Simulation summary

CaSn2Bi2 (R-3m), (0001) surface, 8.9 Å film by DFT (r2SCAN) -> E_surf 0.25 J m⁻²
CdCl₆InTi(112̄0) surface (No. 149), d_slab = 13.2 Å by PET-OMat-S (machine-learned potential) -> E_surf 0.10 J m⁻²
Ga₂LaSr(010) surface (No. 11), d_slab = 10.8 Å by HSE12s (remark: doubtful: it includes the strain energy of another functional's geometry) -> E_surf 0.88 J m⁻²
MnCuGa (P63/mmc), (11-20) surface, 8.2 Å film by SevenNet-0 (machine-learned potential) -> E_surf 1.15 J m⁻²
AlNV₂(112̄0) surface (No. 194), d_slab = 5.7 Å by DFT-PBEsol -> E_surf 2.64 J m⁻²
PbTe2 (Pnnm), (010) surface, 11.8 Å film by BEEF-vdW (remark: doubtful: it includes the strain energy of another functional's geometry) -> E_surf 0.27 J m⁻²
Al₄Pt₂Ti(112̄0) surface (No. 166), d_slab = 10.7 Å by HSE12s (remark: doubtful: it includes the strain energy of another functional's geometry) -> E_surf 1.67 J m⁻²
B₆MgSc₂(101̄0) surface (No. 191), d_slab = 18.6 Å by DFT-PBEsol -> E_surf 3.11 J m⁻²
K₂LaN₄Re(100) surface (No. 82), d_slab = 12.1 Å by DFT-PBEsol -> E_surf 0.24 J m⁻²
AuGaZr(001) surface (No. 62), d_slab = 11.8 Å by N12 (remark: doubtful: it includes the strain energy of another functional's geometry) -> E_surf 2.12 J m⁻²
CaSc₄Zn₅(101) surface (No. 123), d_slab = 9.9 Å by DFT-PBEsol -> E_surf 1.50 J m⁻²
ZrAu2 (I4/mmm), (100) surface, 8.9 Å film by r2SCAN+SOC -> E_surf 1.93 J m⁻²